{"formula": "MoSeTe", "case": "neutral molybdenum-on-selenium antisite (Mo_Se) in a sheet, 36-atom supercell, referenced to the pure elements", "xc": "DFT (LDA)", "remark": "doubtful: it includes the strain energy of another functional's geometry", "energy of formation [eV]": 5.58}
{"formula": "sodium copper selenide NaCuSe", "sg": "P4/nmm", "case": "neutral selenium vacancy defect (Vac_Se), 24-atom supercell, referenced to the pure elements", "xc": "WC", "remark": "doubtful: it includes the strain energy of another functional's geometry", "energy of formation [eV]": 2.62}
{"formula": "tantalum niobium nitride Ta₂NbN₃", "sg": "R32", "case": "neutral tantalum vacancy defect (Vac_Ta), 24-atom supercell, referenced to the pure elements", "xc": "rSCAN", "remark": "doubtful: it includes the strain energy of another functional's geometry", "energy of formation [eV]": 3.76}
{"formula": "CdZnSeTe", "sg": "R3m", "case": "neutral Cd vacancy, 28-atom cell, from the pure elements", "xc": "DFT (PBEsol)", "remark": "doubtful: it includes the strain energy of another functional's geometry", "energy of formation [eV]": 3.14}
{"formula": "HfZr₄C₂N₃", "sg": "C2/m", "case": "neutral zirconium vacancy defect (Vac_Zr) (site 2 of 2), 30-atom supercell, referenced to the pure elements", "xc": "PET-OMat-S (machine-learned potential)", "energy of formation [eV]": 5.59}
{"formula": "magnesium zinc oxide MgZnO₂", "sg": "R3m", "case": "neutral oxygen vacancy defect (Vac_O) (next to 3 Mg and 1 Zn), 28-atom supercell, referenced to the pure elements", "xc": "DFT (r2SCAN)", "energy of formation [eV]": 5.78}
{"formula": "gold lead phosphide Au₂PbP₂", "sg": "Cmcm", "case": "neutral lead vacancy defect (Vac_Pb), 30-atom supercell, referenced to the pure elements", "xc": "PET-OMat-S (machine-learned potential)", "energy of formation [eV]": 0.27}
{"formula": "Mo₂SeTe₃", "sg": "P3m1", "case": "neutral tellurium vacancy defect (Vac_Te) (site 2 of 3), 24-atom supercell, referenced to the pure elements", "xc": "vdW-DF-cx", "remark": "doubtful: it includes the strain energy of another functional's geometry", "energy of formation [eV]": 3.21}
{"formula": "Cd2MgZnS3Te", "sg": "Pm", "case": "neutral Cd vacancy (next to 3 S and 1 Te), 32-atom cell, from the pure elements", "xc": "DFT (r2SCAN)", "energy of formation [eV]": 3.76}
{"formula": "Ge15Si", "sg": "P3m1", "case": "neutral Ge vacancy (site 3 of 15), 48-atom cell, Si-rich", "xc": "DFT (PBE)", "energy of formation [eV]": 2.30}
{"formula": "manganese iron vanadium oxide MnFeV₂O₇", "sg": "C2", "case": "neutral oxygen vacancy defect (Va_O) (site 2 of 4), 33-atom supercell, referenced to the pure elements", "xc": "DFT (PBE)", "energy of formation [eV]": 4.25}
{"formula": "molybdenum rhenium sulfide Mo₃ReS₈", "sg": "Pmm2", "case": "neutral molybdenum vacancy defect (Vac_Mo) (site 3 of 3), 24-atom supercell, referenced to the pure elements", "xc": "r2SCAN+D3(BJ)", "energy of formation [eV]": 6.87}
{"formula": "CuPt-ordered InAlP2", "sg": "R3m", "case": "neutral P vacancy (next to 3 Al and 1 In), 28-atom cell, from the pure elements", "xc": "PET-OMat-S (machine-learned potential)", "energy of formation [eV]": 3.28}
{"formula": "hafnium zirconium oxide HfZr₄O₁₀", "sg": "I4/m", "case": "neutral oxygen vacancy defect (Vac_O) (next to 4 Zr), 45-atom supercell, referenced to the pure elements", "xc": "optB88-vdW", "remark": "doubtful: it includes the strain energy of another functional's geometry", "energy of formation [eV]": 6.33}
{"formula": "magnesium cadmium zinc oxide Mg₂CdZnO₄", "sg": "Pm", "case": "neutral magnesium-on-zinc antisite (Mg_Zn), 32-atom supercell, referenced to the pure elements", "xc": "MACE-MPA-0 (machine-learned potential)", "energy of formation [eV]": -2.36}
{"formula": "tin germanide SnGe₇", "sg": "I4̄2m", "case": "neutral germanium vacancy defect (Vac_Ge) (site 3 of 3), Sn-rich environment, 32 atoms per supercell", "xc": "DFT (PBE)", "energy of formation [eV]": 2.19}
{"formula": "Al5InN6", "sg": "P2/m", "case": "neutral Al vacancy (site 2 of 3), 24-atom cell, from the pure elements", "xc": "PET-OMat-S (machine-learned potential)", "energy of formation [eV]": 6.71}
{"formula": "indium aluminum antimonide InAl₂Sb₃", "sg": "I4̄m2", "case": "neutral aluminum vacancy defect (Vac_Al), 30-atom supercell, referenced to the pure elements", "xc": "DFT (PBEsol)", "energy of formation [eV]": 2.43}
{"formula": "sodium manganese arsenide NaMnAs", "sg": "P4/nmm", "case": "neutral sodium-on-arsenic antisite (Na_As), 24-atom supercell, referenced to the pure elements", "xc": "DFT (PBE)", "remark": "doubtful: it includes the strain energy of another functional's geometry", "energy of formation [eV]": 4.05}
{"formula": "hafnium zirconium titanium nitride Hf₃ZrTi₂N₆", "sg": "P2/m", "case": "neutral carbon at an interstitial site (Cᵢ), 24-atom supercell, referenced to the pure elements", "xc": "revPBE", "remark": "doubtful: it includes the strain energy of another functional's geometry", "energy of formation [eV]": 4.59}
{"formula": "6H-silicon carbide", "case": "neutral carbon-on-silicon antisite (C_Si) (site 2 of 3), C-rich environment, 48 atoms per supercell", "xc": "PET-OMAD-S (machine-learned potential)", "energy of formation [eV]": 3.13}
{"formula": "intermetallic NiFe", "sg": "R3̄m", "case": "neutral nickel-on-iron antisite (Ni_Fe), Ni-rich environment, 32 atoms per supercell", "xc": "DFT (LDA)", "remark": "doubtful: it includes the strain energy of another functional's geometry", "energy of formation [eV]": -0.03}
{"formula": "PbSnSTe", "sg": "R3m", "case": "neutral Te-on-Sn antisite, 28-atom cell, from the pure elements", "xc": "DFT (LDA)", "remark": "doubtful: it includes the strain energy of another functional's geometry", "energy of formation [eV]": 1.50}
{"formula": "cobalt nickel silicide CoNi₃Si₈", "sg": "Pmmm", "case": "neutral cobalt-on-silicon antisite (Co_Si) (next to 4 Ni), 24-atom supercell, referenced to the pure elements", "xc": "DFT (LDA)", "remark": "doubtful: it includes the strain energy of another functional's geometry", "energy of formation [eV]": 0.79}
{"formula": "rhodium nickel arsenide RhNiAs", "sg": "P4/nmm", "case": "neutral arsenic-on-rhodium antisite (As_Rh), 24-atom supercell, referenced to the pure elements", "xc": "PET-OMat-S (machine-learned potential)", "energy of formation [eV]": 2.55}
{"formula": "SrBiS₂F", "case": "neutral fluorine vacancy defect (Vac_F) in a sheet, 20-atom supercell, referenced to the pure elements", "xc": "DFT (PBEsol)", "remark": "doubtful", "energy of formation [eV]": 4.80}
{"formula": "WZ aluminum arsenide", "case": "neutral arsenic vacancy defect (Vac_As), Al-rich environment, 72 atoms per supercell", "xc": "DFT (PBE)", "remark": "doubtful: it includes the strain energy of another functional's geometry", "energy of formation [eV]": 2.71}
{"formula": "gallium aluminum antimonide Ga₂Al₃Sb₅", "sg": "Imm2", "case": "neutral aluminum-on-gallium antisite (Al_Ga), 30-atom supercell, referenced to the pure elements", "xc": "DFT (PBEsol)", "energy of formation [eV]": 0.02}
{"formula": "hcp Re", "sg": "P63/mmc", "case": "neutral Re vacancy, 36-atom cell, from the pure elements", "xc": "TPSS", "remark": "doubtful: it includes the strain energy of another functional's geometry", "energy of formation [eV]": 4.11}
{"formula": "zirconium silicon sulfide", "sg": "P4/nmm", "case": "neutral sulfur-on-silicon antisite (S_Si), 24-atom supercell, referenced to the pure elements", "xc": "PET-OMat-S+D3(BJ) (machine-learned potential)", "energy of formation [eV]": 0.07}
{"formula": "vacancy-ordered double perovskite rubidium hexachloroplatinate(IV)", "case": "neutral platinum vacancy defect (Vac_Pt), 36-atom supercell, referenced to the pure elements", "xc": "DFT (LDA)", "remark": "doubtful: it includes the strain energy of another functional's geometry", "energy of formation [eV]": 5.57}
{"formula": "IGZO", "sg": "R3m", "case": "neutral oxygen vacancy defect (Vac_O) (next to 3 Ga), 28-atom supercell, referenced to the pure elements", "xc": "DFT (PBEsol)", "energy of formation [eV]": 4.25}